Simulation summary

Task: estimate the HSE06 result for the (110) surface of MgIr4 [I4/m] (17.2 Å film).
Answer: work function 5.15 eV

Task: estimate the r2SCAN result for the TiVO4(001) surface [#51] (9.4 Å thick film).
Answer: mean distance to the nearest neighbour 1.885 Å, distance between the film's outermost nuclei 8.078 Å and shortest distance between two atoms 1.861 Å

Q: What does HSE06 give for an arsenic-for-tellurium substitution (As_Te) (4-fold site) in Cr4VTe8 [#164] (site fraction 1/16)?
A: The density of states within about 0.4 eV of the Fermi level is 0.271 states/eV per atom, the spin polarisation near the Fermi level is 45.67 %, the net spin moment of the cell is 26.39 μB and the largest spin moment on one atom is 3.392 μB.

Q: What does PBEsol+D3(BJ) give for a slab model of the (010) surface of ordered Mg0.5Cd0.5S (roughly 13 Å in thickness, outermost Mg sites occupied by Hg)?
A: The theoretical band gap is 0.00 eV.

Task: estimate the r2SCAN result for a slab model of the (100) surface of LaBi3 (film thickness ca. 9 Å, Miller indices {110} in the underlying tetragonal lattice, Mg substitution at the outermost Bi positions).
Answer: density of states within about 0.2 eV of the Fermi level 0.642 states/eV per atom

Q: What does HSE06 give for the Na2AuCoO4(010) surface [#38] (3.6 Å thick film) (remark: not the ground state)?
A: The theoretical band gap is 3.66 eV.

Q: What does PET-OMat-S (machine-learned potential) give for the MnNi4Ge(100) surface [#12] (3.7 Å thick film)?
A: The surface energy is 2.25 J/m2.

Q: What does LDA give for the (001) surface of WRh4Pt4 [I4/mmm] (3.9 Å film) (remark: doubtful: it includes the strain energy of another functional's geometry)?
A: The surface energy is 3.10 J/m2.

Task: estimate the TASK result for the AuSn(010) surface [#62] (10.7 Å thick film).
Answer: density of states within about 0.2 eV of the Fermi level 0.391 states/eV per atom

Task: estimate the optB86b-vdW result for a neutral tin self-interstitial (Sn_i) in Ag6InSn [#187] (24-atom supercell, referenced to the pure elements) (remark: doubtful: it includes the strain energy of another functional's geometry).
Answer: defect formation energy 2.67 eV

Q: What does vdW-DF-C09 give for a hafnium-for-niobium substitution (HfNb) in NbMo [#221] (x_Hf = 6.25%)?
A: The density of states within about 0.4 eV of the Fermi level is 0.745 states/eV per atom.

Q: What does PBEsol give for the NbPt2(110) surface [#71] (4.6 Å thick film)?
A: The density of states within about 0.2 eV of the Fermi level is 0.570 states/eV per atom.

Task: estimate the HSE06 result for Ta5Ti3C8 [#21].
Answer: density of states within about 0.4 eV of the Fermi level 0.241 states/eV per atom

Task: estimate the PBEsol result for a neutral O interstitial in Y3Pt12Sn [P4/mmm] (32-atom cell, from the pure elements).
Answer: defect formation energy 0.67 eV

Q: What does PBE0 give for MgZn2Se2S [Cm]?
A: The theoretical band gap is 3.69 eV.

Q: What does PET-OMat-S (machine-learned potential) give for the (010) surface of BaCu2Sb2Se6 [P-1] (6.8 Å film)?
A: The surface energy is 0.08 J/m2.

Task: estimate the PBEsol result for Hf3Zr2Nb2N7 [#160].
Answer: density of states within about 0.4 eV of the Fermi level 0.343 states/eV per atom

Task: estimate the r2SCAN result for the Ti3CrRu4(110) surface [#123] (4.3 Å thick film) (remark: doubtful).
Answer: net moment 0.23 μB/atom

Q: What does r2SCAN+rVV10 give for a neutral tellurium vacancy (VTe) (site 2 of 4) in TaMo3S4Te4 [#6] (24-atom supercell, referenced to the pure elements)?
A: The defect formation energy is 2.15 eV.

Q: What does TASK give for Ti5In [#38]?
A: The density of states within about 0.4 eV of the Fermi level is 1.044 states/eV per atom.

Q: What does r2SCAN+D3(BJ) give for the Zr2Ga(10-10) surface [#194] (16.7 Å thick film)?
A: The density of states within about 0.2 eV of the Fermi level is 1.122 states/eV per atom.

Q: What does TASK give for a magnesium-for-aluminum substitution (MgAl) (site 1 of 2) in Ga3Al2N4P [#8] (site fraction 1/6) (remark: doubtful)?
A: The net spin moment of the cell is 0.040 μB and the largest spin moment on one atom is 0.015 μB.

Q: What does HSE06 give for the Mg3PtPd(001) surface [#63] (9.1 Å thick film)?
A: The density of states within about 0.2 eV of the Fermi level is 0.311 states/eV per atom.

Q: What does PBEsol give for ordered CdS0.2Se0.8 [#82]?
A: The volume is 27.4 Å³/atom.

Task: estimate the LDA result for Ti2NbCo3 [#74].
Answer: density of states within about 0.4 eV of the Fermi level 0.856 states/eV per atom

Task: estimate the r2SCAN result for an iron-for-cobalt substitution (FeCo) in CoNi3Cu4 [#115] (site fraction 1/4).
Answer: lattice constant a 3.559 Å, lattice constant c 6.986 Å, mean distance from the doped site to its 12 nearest neighbours 2.507 Å and change in volume per atom 0.127 %

Task: estimate the PET-OMat-S (machine-learned potential) result for the MnHfSb2(10-10) surface [#164] (13.7 Å thick film).
Answer: surface energy 0.88 J/m2

Task: estimate the PBEsol result for Pt6PdSn [#123].
Answer: density of states within about 0.4 eV of the Fermi level 0.995 states/eV per atom

Q: What does rev-vdW-DF2 give for L12 Pd3Sn (remark: doubtful: it includes the strain energy of another functional's geometry)?
A: The energy of formation is -0.50 eV/atom.

Task: estimate the LDA result for a slab model of the (001) surface of TiTaSn (thickness t ≈ 7 Å).
Answer: density of states within about 0.2 eV of the Fermi level 0.748 states/eV per atom

Task: estimate the PBEsol result for the CsYHgSe3(110) surface [#63] (4.1 Å thick film).
Answer: ionization energy 4.93 eV

Task: estimate the HSE06 result for the (100) surface of Ta4W3Mo4 [C2/m] (14.3 Å film).
Answer: density of states within about 0.2 eV of the Fermi level 0.639 states/eV per atom